| compound | symmetry | functional | average volume per atom [A^3/atom] |
|---|---|---|---|
| zinc indium aluminum sulfide (Zn₂InAlS₅) | #156 | optB86b-vdW | 20.4 |
| MnFeGa₂Rh₄O₁₂ | #187 | r2SCAN+U | 10.6 |